Simulation summary

interstitial Cu at the Σ5 (310)[001] symmetric tilt grain boundary in diamond-cubic Si, charge 0, one solute atom per 0.94 nm² | r²SCAN (remark: not checked against measurements) | segregation energy at the most stable site, relative to an interstitial site in bulk Si (negative = favorable segregation): -0.37 eV
the reaction cyclo[CCCH(O)CHCHCH]* → CHCHCHCCCHO* on Mo(110) | RPBE//rev-vdW-DF2 (remark: not checked against measurements) | ΔE of reaction with adsorbates at infinite separation: -0.74 eV
amorphous TiO2 with 4.1 OH per nm², pyridine adsorbed, 1.46 nm² cell, gas at 10 Pa | transition-state theory on r²SCAN+rVV10 (remark: not checked against measurements; one patch of a glass that a learned potential made) | log10(θ) at adsorption-desorption equilibrium for the intact molecule, 250 °C, reactions ignored: -0.7
[Ce(HO2)3(H2O)3] in aqueous solution, roughly tricapped trigonal prismatic, doublet, ligand bound by 3 O and 3 OH, protonated at coordinated O ×3; ligand, in any protonation state: peroxide | B3LYP-D4/C-PCM with no outer waters | oxygen–hydrogen bond length for the most positive hydrogen: 0.970 Å | zero-point energy (ZPE): 309.5 kJ/mol | CN(Ce): 9
low-density non-crystalline InGaZnO4 (mass density 5.24 g/cm³), O atom (bonded to 1 In and 2 Ga; to 2 In and 2 Ga without the defect; 3.05 Å from the defect) at an O vacancy holding one H (charge +1; as H on metal; the missing O was bonded to 2 In and 2 Zn; nearest metals In at 2.2 Å, Zn at 2.3 Å, Zn at 3.2 Å, In at 3.3 Å and Ga at 3.5 Å) | r²SCAN (remark: such values missed their lab check; a learned potential made the glass; includes a lasting rearrangement of the glass) | C_Q(¹⁷O): 4.43 MHz | η (EFG): 0.33
Al(CH3CH(CH2)CH3)F2 adsorbed on Al-terminated Al3Ti(110) | RPBE//rev-vdW-DF2 (remark: the same calculation in rev-vdW-DF2 missed its lab check on binding energies) | harmonic free energy of adsorption at 10 Pa and 200 °C: 0.32 eV | harmonic free energy of adsorption at 10 Pa and 300 °C: 0.60 eV | harmonic free energy of adsorption at 10 Pa and 400 °C: 0.88 eV
amorphous In-Ga-Zn oxide (In:Ga:Zn = 1:1:4), O atom (bonded to 1 In, 1 Ga and 2 Zn; 2.94 Å from the defect) at interstitial H (charge -1; as H on metal; nearest metals In at 1.8 Å, Ga at 2.4 Å, Zn at 2.6 Å, Zn at 2.7 Å and Ga at 3.3 Å) | LAK on r²SCAN geometries (remark: such values missed their lab check; a learned potential made the glass; usually not the lowest form at this charge; the sign means little, as η is near 1) | C_Q(¹⁷O): -2.71 MHz
elementary step CH2OH* + * → CH2* + OH* on Si-terminated TiSi2(111) in the C54 phase | harmonic transition-state theory on RPBE//rev-vdW-DF2 | base-10 logarithm of the forward reaction rate constant in s⁻¹ at 200 °C: 6.1 | base-10 logarithm of the forward reaction rate constant in s⁻¹ at 300 °C: 7.3 | base-10 logarithm of the forward reaction rate constant in s⁻¹ at 400 °C: 8.2 | log10 k_b (s⁻¹ per site, unit coverages) at 300 °C: -0.9
wurtzite GaN co-doped with Li (8.33% of cation sites) and Hf (16.7% of cation sites), stress-free, one quasi-random Ga36Hf8Li4N48 cell | GGA-PBEsol (remark: not checked against measurements) | ε_⊥(0) relative to c at fixed strain: 11.04 | ε_zz (static, z ∥ c) at constant strain: 13.08
Ce-doped tetragonal Hf0.5Zr0.5O2 (P42/nmc) with 6.25% of the cation sites substituted, clamped to the polar phase's (111) plane at +2% biaxial strain, in its own lowest orientation, one quasi-random Hf15Zr15Ce2O64 cell | r²SCAN+rVV10 (remark: not checked against measurements; the tetragonal cell is distorted, and is tetragonal only on average) | shortest lattice parameter of the pseudocubic cell: 5.104 Å | intermediate edge length of the pseudocubic cell: 5.139 Å | largest pseudocubic lattice parameter: 5.249 Å
fcc Ir (Fm-3m, cubic), vacancy-assisted diffusion of substitutional magnesium on iridium sites, path: the lowest for long-range travel | RPBE (remark: the same calculation in PBEsol missed its lab check) | lowest principal value of the elastic dipole difference, saddle point minus orientation-averaged ground state (positive = expansive): -2.6 eV | second-largest eigenvalue of the migration dipole tensor P_sad − ⟨P_gs⟩, ground state averaged over its orientations, positive sign for dilation: 5.5 eV | largest principal value of the saddle-point elastic dipole tensor relative to the orientationally averaged ground-state dipole tensor (positive for lattice expansion): 18.9 eV
gaseous Hf(NCO)(NMe2)3 | PBE0-D3(BJ) | dipole moment μ: 4.02 D | highest occupied molecular orbital eigenvalue, ε_HOMO: -6.43 eV | calculated energy difference between the LUMO and the HOMO: 6.02 eV | E_ZPE: 675.3 kJ/mol | S⦵(298 K): 597 J/(mol K) | strongest IR band position (harmonic): 2342 cm^-1
β-Ga2O3 (C2/m), F on O's site next to a vacancy of Ga, charge 0, spin 1, on the Ga site with 4 O at a mean 1.84 Å and the O site with 3 Ga at a mean 1.91 Å, about C1 symmetry, nucleus: F with 2 Ga at 1.95 to 1.97 Å, part of the defect, 6.33 Å from the atom with the most spin | HSE (remark: in a test radical the isotropic part was over 25% off the all-electron value) | principal fluorine-19 hyperfine coupling closest to zero: -1.06 MHz | principal fluorine-19 hyperfine coupling of intermediate magnitude: -1.56 MHz | principal value of A(¹⁹F) with the largest magnitude: 2.36 MHz | A_FC^core(¹⁹F): -0.39 MHz
β-Si3N4, hydrogen in an interstitial position, charge 0, spin 1/2, about C3h symmetry, nucleus: N with 3 Si at 1.74 Å, 2.44 Å from the atom with the most spin, mean of 3 alike | HSE (remark: this charge is never the stable one) | a_iso(¹⁴N): 5.01 MHz | axial part b of the ¹⁴N hyperfine interaction (A∥ = a_iso + 2b): 2.66 MHz | C_Q(¹⁴N): -2.31 MHz | quadrupole asymmetry parameter: 0.08 | atomic spin population (Voronoi partitioning): 0.042 electrons | site-projected net spin of s character (PAW sphere): 0.002 electrons
BN (F-43m), vacancy of N, charge 0, spin 1/2, about D2d symmetry, nucleus: B with 3 N at 1.53 to 1.60 Å, with the most spin, mean of 4 alike | PBEsol on HSE06 geometries | isotropic ¹¹B hyperfine coupling constant: 109 MHz | ¹¹B anisotropic hyperfine constant b (A∥ = a + 2b): 13.0 MHz | atomic spin population (Voronoi partitioning): 0.185 electrons
(100)-oriented β-ZrF4 surface, reaction Zr* + 4 F* + 2 HNMe2(g) → Zr vacancy + ZrF2(NMe2)2(g) + 2 HF(g) at a top Zr atom (originally bonded to 6 F), 1.54 nm² cell | RPBE//r²SCAN+rVV10 (remark: r2SCAN+rVV10 missed its lab check on which materials etch) | ΔE_overall per atom removed: 3.13 eV
baddeleyite-type HfO2, carbon in an interstitial position, in its lowest form at each charge | DD-r²SCAN (remark: not checked against measurements) | lowest eigenvalue of the elastic dipole tensor in charge state +2, with the Fermi level at the VBM (positive for lattice expansion): 3.1 eV | elastic dipole P_mid (intermediate eigenvalue, positive for outward expansion of the crystal), charge +2, E_F = VBM: 7.9 eV | P_1 in the +2 charge state for E_F = E_v (elastic dipole principal values ordered P_1 ≥ P_2 ≥ P_3, positive for dilatation of the crystal): 13.3 eV
an adlayer of CH3O on Pt(111), 1.29 nm² cell | RPBE//rev-vdW-DF2 | coverage-dependent average formation energy per adsorbate, θ = 0.8 nm⁻², relative to CH4, H2O and H2 in the gas phase: 2.49 eV | coverage-dependent average formation energy per adsorbate, θ = 3.1 nm⁻², relative to CH4, H2O and H2 in the gas phase: 2.38 eV | coverage-dependent average formation energy per adsorbate, θ = 4.7 nm⁻², relative to CH4, H2O and H2 in the gas phase: 2.39 eV | coverage-dependent average formation energy per adsorbate, θ = 6.2 nm⁻², relative to CH4, H2O and H2 in the gas phase: 2.42 eV | coverage-dependent average formation energy per adsorbate, θ = 7.8 nm⁻², relative to CH4, H2O and H2 in the gas phase: 2.58 eV | coverage-dependent average formation energy per adsorbate, θ = 8.6 nm⁻², relative to CH4, H2O and H2 in the gas phase: 2.71 eV
Sb substituting for Si at the Σ5 (310)[001] symmetric tilt grain boundary in fluorite CoSi2, one solute atom per 0.89 nm² | RPBE (remark: not checked against measurements; the host has moments that may be an artifact; the fracture surfaces are metastable) | ΔW_sep per solute atom (Rice-Wang), as-cleaved solute site, negative for embrittlement: -0.04 eV
an isolated pair of neutral Ca and Tc atoms, lowest electronic state found, classical scattering by the repulsive part of the potential, by centre-of-mass energy | scalar-relativistic ωB97M-V (remark: not checked against measurements) | momentum transfer cross-section σ_mt at a collision energy of 100 eV: 3.86 Å² | momentum transfer cross-section σ_mt at a collision energy of 300 eV: 2.41 Å² | momentum transfer cross-section σ_mt at a collision energy of 1000 eV: 1.31 Å² | momentum transfer cross-section σ_mt at a collision energy of 3000 eV: 0.646 Å²
Ce-doped t-HfO2 (P42/nmc, 12.5% cation substitution, dopants clustered on adjacent sites), stress-free, Hf28Ce4O64 cell | HSE06 on r²SCAN+rVV10 geometries (remark: not checked against measurements; the tetragonal cell is distorted, and is tetragonal only on average) | calculated energy gap (counting any defect levels): 3.94 eV
zinc-blende GaP (F-43m), La on Ga's site, neutral, 1e20 defects/cm³ | r²SCAN + T-matrix and Boltzmann transport (remark: this method missed its lab check; rough, as an atom is too loosely held to be harmonic) | lattice thermal conductivity at 300 K with defect scattering from the mass difference only: 47.8 W/m-K | lattice thermal conductivity at 300 K with defect scattering from force-constant changes only: 29.3 W/m-K
butanal adsorbed on bare α-MoO3(010), coverage 0.77 per nm², intact | r²SCAN+rVV10 | surface deformation energy: 0.08 eV | adsorbate contribution to the deformation energy: 0.06 eV | interaction energy between the distorted adsorbate and distorted surface: -0.66 eV | adsorption energy contribution from nonlocal vdW correlation: -0.28 eV
gas-phase dissociative electron attachment e⁻ + Mg(OH)(OiPr) → Mg(OiPr)⁻ + OH | CCSD(T)//ωB97X-D3(BJ) (remark: not checked against measurements) | thermochemical onset at 0 K: 3.44 eV
amorphous InGaZnO_x (In/Ga/Zn molar ratio 1/4/1), O atom (of those within 4 Å) whose 1s level changes most at an O vacancy holding one H (charge +1) | r²SCAN (remark: such values missed their lab check; a learned potential made the glass; some sites include a lasting rearrangement of the glass) | ¹⁷O C_Q magnitude (mean of 6 sites): 4.82 MHz | smallest absolute ¹⁷O NQCC (C_Q) of 6 oxygen sites: 3.81 MHz | highest absolute value of C_Q(¹⁷O) across 6 sites: 6.12 MHz | SD (1σ) of abs(C_Q) for ¹⁷O over 6 sites: 0.83 MHz
the gas-phase reaction HfI4 + SiH(NH2)3 → HfHI3 + SiI(NH2)3, second reactant: a molecular model of a hydride on nitride; surface modeled: silicon nitride | PBE0-D3(BJ)//ωB97X-D3(BJ) (remark: not checked against measurements) | enthalpy of reaction at 298 K: 94.3 kJ/mol
gas-phase reaction AlH3(NH3) → AlH3 + NH3 | PBE0-D3(BJ) (remark: this method missed its lab check) | bond dissociation enthalpy, ΔH_298: 117.7 kJ/mol | entropy change of the reaction at 298 K and 1 bar: 130 J/(mol K)
I substituting for one Ta atom at a depth of 0.8 Å in Si-terminated TaSi2(10-12), I relaxes off the site | BEEF-vdW on rescaled rev-vdW-DF2 geometries (remark: the same calculation in rev-vdW-DF2 missed its lab check on pure metals; a host atom moved far off its site) | formation energy of substitutional I on the Ta site relative to HI(g) − 1/2 H2(g) and Ta(s): 0.80 eV
gaseous InH2Me, name: dihydrido(methyl)indium | PBE0-D3(BJ)//ωB97X-D3(BJ) (remark: not checked against measurements) | vertical ionization potential: 9.64 eV | adiabatic ionisation potential (AIP): 8.61 eV | EA_v: 0.16 eV | adiabatic electron affinity: 0.43 eV | vertical detachment energy (VDE) of the anion: 1.06 eV
adsorbate cyclo[CH2CH2CH2CH2CH] on a NiAl(110) slab with Al and Ni both in the terminating layer | rev-vdW-DF2 | net Bader charge of the adsorbate: -0.64 e | adsorbate-induced work function change, one adsorbate per 0.94 nm²: -0.29 eV | largest harmonic frequency of the adsorbed species: 2988 cm^-1
amorphous InGaZnO_x (In/Ga/Zn molar ratio 1/1/2), O vacancy (charge +1; the missing O was bonded to 1 In and 2 Zn; nearest metals Zn at 1.7 Å, Zn at 2.2 Å, In at 2.2 Å, Zn at 2.8 Å and In at 3.2 Å) | HSE06 on r²SCAN geometries (remark: not checked against measurements; a learned potential made the glass; it may ionize in a larger cell; this form is never the stable one in HSE06) | standard deviation of the complete electron paramagnetic resonance line shape from hyperfine coupling to indium, gallium and hydrogen nuclei: 84.4 mT | root-mean-square width of the entire electron spin resonance spectrum arising from indium, gallium and hydrogen hyperfine interactions (neglecting the nucleus that broadens it most): 21.1 mT | fractional spin participation ratio in a supercell of approximately 160 atoms: 0.079
amorphous Al2O3 with 7.2 OH/nm², MoCl5 adsorbed on a full inhibitor layer of CF3C2H4SH (bound by CF3C2H4SH + OH* → C3H4SF3* + H2O; 2.7 per nm²), 1.11 nm² cell | r²SCAN+rVV10 (remark: not checked against measurements; one patch of a glass that a learned potential made; the slab has a lower form) | molecular ΔE_ads (negative for binding): -1.85 eV